{"compound": "tetragonal ZrCu2Al5", "space_group": "I4/mmm, tetragonal", "system": "(114)-oriented surface", "method": "r²SCAN", "surface energy [J m⁻²]": 1.2}
{"compound": "triclinic Pr12Si5Se28", "space_group": "P1, triclinic", "system": "(111)-oriented surface", "method": "r²SCAN+rVV10", "surface energy [J m⁻²]": 0.7}
{"compound": "orthorhombic ordered HgSe0.25S0.75", "space_group": "Pmn2_1, orthorhombic", "system": "(010)-oriented surface", "method": "r²SCAN+rVV10", "surface energy [J m⁻²]": 0.3}
{"compound": "tetragonal Zr3Si", "space_group": "P4_2/n, tetragonal", "system": "(310)-oriented surface", "method": "PBEsol", "surface energy [J m⁻²]": 2.1}
{"compound": "hexagonal YHf3N4", "space_group": "P6_3/mmc, hexagonal", "system": "(0001)-oriented surface", "method": "r²SCAN", "surface energy [J m⁻²]": 2.1}
{"compound": "monoclinic RbLiMoO4", "space_group": "Cc, monoclinic", "system": "(31-1)-oriented surface", "method": "r²SCAN+rVV10", "surface energy [J m⁻²]": 0.4}
{"compound": "tetragonal Fe2B", "system": "(321)-oriented surface", "method": "RPBE", "surface energy [J m⁻²]": 2.6}
{"compound": "rhombohedral FeGa", "space_group": "R-3m, rhombohedral", "system": "(02-21)-oriented surface", "method": "r²SCAN", "surface energy [J m⁻²]": 1.6}
{"compound": "orthorhombic ScWSi", "space_group": "Pnma, orthorhombic", "system": "(101)-oriented surface", "method": "r²SCAN", "surface energy [J m⁻²]": 2.0}
{"compound": "tetragonal CuCd2GaTe4", "space_group": "I-42m, tetragonal", "system": "(001)-oriented surface", "method": "r²SCAN+rVV10", "surface energy [J m⁻²]": 0.5}
{"compound": "orthorhombic Ga2AlN3", "space_group": "Cmc2_1, orthorhombic", "system": "(100)-oriented surface", "method": "r²SCAN+rVV10", "surface energy [J m⁻²]": 2.2}
{"compound": "CsCl-type NiSi", "system": "(111)-oriented surface, no spin", "method": "r²SCAN", "surface energy [J m⁻²]": 0.6}
{"compound": "GdFeO3-type BiMnO3", "system": "(100)-oriented surface", "method": "r²SCAN", "surface energy [J m⁻²]": 0.7}
{"compound": "tetragonal Zr4CoCu", "space_group": "I422, tetragonal", "system": "(332)-oriented surface", "method": "r²SCAN", "surface energy [J m⁻²]": 1.8}
{"compound": "tetragonal Fe3CoAl4", "space_group": "P4/mmm, tetragonal", "system": "(001)-oriented surface", "method": "r²SCAN", "surface energy [J m⁻²]": 2.7}
{"compound": "tetragonal Mn4FeAl5", "space_group": "P4/mmm, tetragonal", "system": "(110)-oriented surface", "method": "r²SCAN", "surface energy [J m⁻²]": 1.8}
{"compound": "monoclinic Mg2NiNb2O8", "space_group": "C2/c, monoclinic", "system": "(010)-oriented surface", "method": "r²SCAN", "surface energy [J m⁻²]": 1.2}
{"compound": "Sb2OSe2", "space_group": "C2/m", "system": "(100) surface", "method": "r²SCAN+D4", "surface energy [J m⁻²]": 0.2}
{"compound": "monoclinic NaSbS2", "system": "(110)-oriented surface", "method": "r²SCAN", "surface energy [J m⁻²]": 0.2}
{"compound": "CdPo", "space_group": "F-43m", "system": "(100) surface", "method": "r²SCAN", "surface energy [J m⁻²]": 0.2}
{"compound": "orthorhombic HfNb2Mo", "space_group": "Immm, orthorhombic", "system": "(103)-oriented surface", "method": "r²SCAN", "surface energy [J m⁻²]": 2.5}
{"compound": "tetragonal Fe3Ni4Ga", "space_group": "I4/mmm, tetragonal", "system": "(001)-oriented surface", "method": "r²SCAN", "surface energy [J m⁻²]": 2.1}
{"compound": "In4AsP3", "space_group": "P-43m", "system": "(100) surface", "method": "r²SCAN", "surface energy [J m⁻²]": 0.9}
{"compound": "hexagonal BaGa2O4", "space_group": "P6_3, hexagonal", "system": "(0001)-oriented surface", "method": "r²SCAN", "surface energy [J m⁻²]": 1.0}